DFT results

BiCu3Ni4O12 [Im-3] by r²SCAN => elongation at peak tensile stress 16 %, ideal tensile strength along ⟨100⟩ 20.6 GPa
monoclinic CsPO3 [P2_1/c] by evGW0 from r2SCAN => minimum direct band gap (evGW0) 9.22 eV